Simulation summary

DFT (PBEsol) gives Ta₂Pd (space group P4/nmm) a DOS within ~0.2 eV of E_F of 0.807 states/eV per atom, a G_VRH of 75.03 GPa, a Hill-averaged Young's modulus of 201.9 GPa, a single-crystal elastic constant C11 of 283.4 GPa, a single-crystal elastic constant C12 of 197.9 GPa and a single-crystal elastic constant C13 of 177.7 GPa.
HSE06 hybrid DFT predicts that the (010) surface of IrPdSi2 (space group Pmc21) (12.1 Å film) has a DOS within ~0.2 eV of E_F of 0.149 states/eV per atom.
BEEF-vdW gives a CoFe₂Se₄(010) slab (space group C2/m) (3.5 Å film) (remark: doubtful) a DOS within ~0.2 eV of E_F of 0.523 states/eV per atom, a spin polarisation near the Fermi level of 30.30 % and a maximum local spin moment of 1.921 Bohr magnetons.
PBEsol+SOC gives a Tb₂Pd₂In(100) slab (space group P4/mbm) (3.8 Å film) a DOS within ~0.2 eV of E_F of 3.611 states/eV per atom, a maximum local spin moment of 5.553 Bohr magnetons and a maximum magnitude of the site-projected orbital moment of 1.888 Bohr magnetons.
optB88-vdW predicts that a TaWMo₂P₄(112̄0) slab (space group P3m1) (4.8 Å film) has a DOS within ~0.2 eV of E_F of 0.509 states/eV per atom.
HSE06 hybrid DFT predicts that a HfTa₅Mo₆(001) slab (space group Immm) (6.8 Å film) has a DOS within ~0.2 eV of E_F of 0.760 states/eV per atom.
DFT-LDA gives a Heusler TiCo₂Sn(110) slab (space group Fm3̄m) (6.4 Å film) a DOS within ~0.2 eV of E_F of 0.718 states/eV per atom and a maximum local spin moment of 0.002 Bohr magnetons.
HSE06 hybrid DFT predicts that a (101̄0)-oriented slab of Ca₂Au₆Sb (about 11 Å thick (on the ordered crystal's own axes), with Pt for the outermost Au) has a DOS within ~0.2 eV of E_F of 0.290 states/eV per atom.